First-principles data

compound, case, functional, remark, result
a-InGaO (In:Ga = 1:1), "O atom (bonded to 3 Ga; 3.46 Å from the defect) at an O vacancy holding one H (charge -1; as H on metal; the missing O was bonded to 1 In and 2 Ga; nearest metals Ga at 2.0 Å, Ga at 2.2 Å, In at 2.3 Å, In at 2.8 Å and In at 3.5 Å)", LAK on r2SCAN geometries, "such values missed their lab check; a learned potential made the glass; metals trap two of the electrons, and in HSE06 such forms are almost never as stable as charge +1; includes a lasting rearrangement of the glass", quadrupole coupling C_Q of ¹⁷O 4.02 MHz
amorphous In-Ga-Zn oxide (In:Ga:Zn = 3:1:1), "O atom (bonded to 3 In and 1 Ga; 2.66 Å from the defect) at an O vacancy with one H 2.8 Å away (charge -1; as H on metal; the missing O was bonded to 3 In; the metals nearest to the vacant site are In at 1.6 Å, In at 1.8 Å, In at 2.3 Å, In at 3.2 Å and Ga at 3.6 Å)", r²SCAN, "such values missed their lab check; a learned potential made the glass; it may ionize in a larger cell; metals trap two of the electrons, and in HSE06 such forms are almost never as stable as charge +1", quadrupole coupling C_Q of ¹⁷O 2.52 MHz; field-gradient asymmetry η 0.52
amorphous In-Ga-Zn oxide (In:Ga:Zn = 1:1:4), "O atom (neighbours Ga at 1.90 Å (which has 4 O), Ga at 1.91 Å (4 O), Zn at 1.95 Å (4 O), Zn at 2.27 Å (4 O); 1.59 Å from the defect) at an O vacancy (charge +2; the missing O was bonded to 1 In, 1 Ga and 2 Zn; nearest metals Zn at 2.1 Å, Zn at 2.3 Å, Ga at 2.3 Å, In at 2.6 Å and Ga at 2.9 Å)", r²SCAN, such values missed their lab check; a learned potential made the glass, quadrupole coupling C_Q of ¹⁷O -2.52 MHz; field-gradient asymmetry η 0.80
amorphous In-Ga-Zn oxide (In:Ga:Zn = 2:1:3), "O atom (bonded to 1 In, 1 Ga and 1 Zn; 1.89 Å from the defect) at interstitial H (charge +1; as a hydroxyl; nearest metals Zn at 2.4 Å, Zn at 2.5 Å, Zn at 2.6 Å, Ga at 2.9 Å and Zn at 3.2 Å)", HSE06 on r2SCAN geometries, such values missed their lab check; a learned potential made the glass; includes a lasting rearrangement of the glass, quadrupole coupling C_Q of ¹⁷O -3.32 MHz
a-GaZnO (Ga:Zn = 1:1), "O atom (bonded to 2 Ga and 1 Zn at 1.84 to 1.97 Å) (the lower in coupling of 2 such), defect-free, quenched sample 5", HSE06 on r2SCAN geometries, such values missed their lab check; a learned potential made the glass, quadrupole coupling C_Q of ¹⁷O 5.11 MHz
a-GaZnO (Ga:Zn = 5:1), "O atom (bonded to 3 Ga; 2.85 Å from the defect) at an O vacancy (charge +2; the missing O was bonded to 3 Ga; nearest metals Ga at 2.2 Å, Ga at 2.3 Å, Ga at 2.4 Å, Ga at 2.9 Å and Ga at 3.3 Å)", HSE06 on r2SCAN geometries, such values missed their lab check; a learned potential made the glass, quadrupole coupling C_Q of ¹⁷O 6.58 MHz
a-InZnO (In:Zn = 2:1), "O atom (bonded to 1 In and 3 Zn at 2.00 to 2.18 Å), defect-free, quenched sample 8", HSE06 on r2SCAN geometries, such values missed their lab check; a learned potential made the glass, quadrupole coupling C_Q of ¹⁷O 2.48 MHz
amorphous In-Ga-Zn oxide (In:Ga:Zn = 10:1:1), "O atom (bonded to 4 In; 3.84 Å from the defect) at an O vacancy (charge +2; the missing O was bonded to 4 In; nearest metals In at 2.0 Å, In at 2.2 Å, In at 2.3 Å, In at 2.3 Å and Ga at 3.4 Å)", LAK on r2SCAN geometries, such values missed their lab check; a learned potential made the glass, quadrupole coupling C_Q of ¹⁷O 2.98 MHz